{"compound": "tetragonal cesium zinc hydride (Cs3ZnH5)", "space_group": "I4/mcm, No. 140", "system": "Zn-site In, in equilibrium with the competing phases the host would decompose into", "method": "r²SCAN with HSE06 band edges", "remark": "further charges may be stable", "midgap formation energy [eV]": 1.15}
{"compound": "monoclinic indium sulfide (In2S3)", "space_group": "Cm, No. 8", "method": "r²SCAN+rVV10", "exfoliation energy [meV/Å^2]": 16.9, "E_exfol/atom [meV atom⁻¹]": 43, "vacuum level difference between the two sides of the monolayer [eV]": 0.07, "geometric thickness of one layer (without vdW radii) [Å]": 6.06}
{"compound": "monoclinic BaB2Se4", "space_group": "Cc, No. 9", "system": "Se-site N, Wyckoff position 4a at (0.31, 0.05, 0.79), chemical potentials most favourable to the defect", "method": "r²SCAN+rVV10 with HSE06 band edges", "remark": "further charges may be stable", "E_form at the VBM (q = +1) [eV]": 2.67, "E_form at the VBM (q = 0) [eV]": 2.62, "E_form at the VBM (q = -1) [eV]": 3.57}
{"compound": "trigonal barium indium gallium fluoride (BaInGaF6)", "space_group": "P3m1, No. 156", "system": "H interstitial", "method": "r²SCAN with HSE06 band edges", "(-1/+1) transition level above the valence band [eV]": 2.23, "(-1/+1) transition level below the conduction band [eV]": 2.58}
{"compound": "LaNbO4", "space_group": "I41/a", "system": "(001) surface, ending in 2 O over LaNb", "method": "r²SCAN", "E − E_VBM of occupied surface states [eV]": 0.18, "scalar surface stress ½ Tr f (positive if tensile) [N/m]": 1.6}
{"compound": "monoclinic strontium phosphide (Sr3P14)", "space_group": "P21/c, No. 14", "system": "P-site As, Wyckoff site 4e at 0.43, 0.55, 0.82, growth conditions giving the lowest defect formation energy", "method": "r²SCAN with HSE06 band edges", "remark": "further charges may be stable", "midgap formation energy [eV]": 0.05}
{"compound": "monoclinic indium gallium nitride (In3GaN4)", "space_group": "Cm, No. 8", "system": "interstitial In", "method": "r²SCAN with HSE06 band edges", "remark": "further charges may be stable", "(+2/+3) triple donor level above the valence band [eV]": 0.94, "(+2/+3) triple donor level below the conduction band [eV]": 0.06, "(+1/+2) double donor level above the valence band [eV]": 0.98, "(+1/+2) double donor level below the conduction band [eV]": 0.03, "(0/+1) donor level above the valence band [eV]": 1.00, "(0/+1) donor level below the conduction band [eV]": 0.01}
{"compound": "C12H12Br2CdN2O2", "space_group": "P-1", "system": "F on O's site", "method": "r²SCAN+rVV10 with HSE06 band edges", "unpaired-spin count for q = +1": 0.00, "unpaired-spin count for q = 0": 1, "unpaired-spin count for q = -1": 0.00}